First-principles data

Formula; Space group; System; Method; Remark; Surface formation energy [J m⁻²]
Fe2Co3Ni2; C2/m; (100) surface, 11.5 Å film; EAM (force field); -; 2.09
In4GaAs4Sb(100) surface; I-4m2; 4.3 Å thick; DFT (LDA); doubtful: it includes the strain energy of another functional's geometry; 0.54
BaRh2B2(101) surface; I4/mmm; 11.0 Å thick; hybrid DFT (HSE06); doubtful: it includes the strain energy of another functional's geometry; 1.50
Ca3Co4Ga2(001) surface; C2/m; 7.7 Å thick; hybrid DFT (HSE06); doubtful: it includes the strain energy of another functional's geometry; 0.75
zinc silicate(101) surface; I-42m; 4.0 Å thick; DFT (LDA); doubtful: it includes the strain energy of another functional's geometry; 0.82
CaPdAuGa2; P4/nmm; (100) surface, 8.4 Å film; HISS; doubtful: it includes the strain energy of another functional's geometry; 1.04
YRh2B2C(100) surface; I4/mmm; 3.7 Å thick; DFT (r2SCAN); -; 1.99
Na2AgAuTe2(11-20) surface; P-6m2; 4.7 Å thick; hybrid DFT (HSE06); doubtful: it includes the strain energy of another functional's geometry; 0.32
PtAu4Ag; Cmc21; (010) surface, 14.8 Å film; hybrid DFT (HSE06); doubtful: it includes the strain energy of another functional's geometry; 0.97
WPd8(110) surface; I4/mmm; 17.4 Å thick; DFT (PBEsol); -; 1.79
Au2CuIn(100) surface; I4/mmm; 4.2 Å thick; DFT (r2SCAN); -; 0.80
PtSeTe(010) surface; P21/m; 5.9 Å thick; hybrid DFT (HSE06); doubtful: it includes the strain energy of another functional's geometry; 0.84
NbMo8; I4/mmm; (110) surface, 6.7 Å film; DFT (LDA); doubtful: it includes the strain energy of another functional's geometry; 3.46
RaAgPoF(100) surface; P4/nmm; 7.0 Å thick; hybrid DFT (HSE06); -; 0.38
chalcopyrite lithium aluminum telluride(110) surface; -; 15.7 Å thick; PET-MAD-S 1.6+D3(BJ) (machine-learned potential); -; 0.50
Sc4PdIn3; P4/mmm; (110) surface, 7.0 Å film; DFT (r2SCAN); -; 1.12
PtNi2Cu5(100) surface; I4/mmm; 9.0 Å thick; hybrid DFT (HSE06); doubtful: it includes the strain energy of another functional's geometry; 1.70
Y5RhPd4; P4/mmm; (101) surface, 10.1 Å film; DFT (r2SCAN); -; 1.45
RbBS2(10-10) surface; R-3c; 7.6 Å thick; hybrid DFT (HSE06); -; 0.25
Nb8Ge(110) surface; Fmmm; 8.3 Å thick; DFT (r2SCAN); -; 2.25
YZr5N6(010) surface; C2/m; 9.7 Å thick; DFT (PBEsol); -; 3.05
AgSn4Se5; I4/m; (110) surface, 19.6 Å film; PBEsol+D3; doubtful: it includes the strain energy of another functional's geometry; 0.59
Ti3IrO(110) surface; Cmcm; 5.7 Å thick; r²SCAN+rVV10; doubtful: it includes the strain energy of another functional's geometry; 2.24
SnAs; P63/mmc; (10-10) surface, 3.4 Å film; DFT (r2SCAN); -; 0.57
Zr2Si; I4/mmm; (001) surface, 7.6 Å film; DFT (PBEsol); -; 1.98
In2Al2AsSb3(010) surface; P1; 4.4 Å thick; PET-OMAD-S+D3(BJ) (machine-learned potential); -; 0.68
Ni3AuSb8(0001) surface; R-3; 10.9 Å thick; DFT (PBEsol); -; 1.15
Nb5Al3; I4/mcm; (101) surface, 11.3 Å film; DFT (PBEsol); -; 2.33
Ca2Pd2Ga; C2/c; (100) surface, 9.5 Å film; DFT (r2SCAN); -; 0.97
Pd6Cu5Ge(010) surface; Cmmm; 18.9 Å thick; PET-OMAD-S (machine-learned potential); -; 1.61
CaZnIn(10-10) surface; P-62m; 18.8 Å thick; hybrid DFT (HSE06); doubtful: it includes the strain energy of another functional's geometry; 0.73
Ni3Cu2Ga(100) surface; Cmmm; 11.0 Å thick; MACE-MPA-0 (machine-learned potential); -; 1.74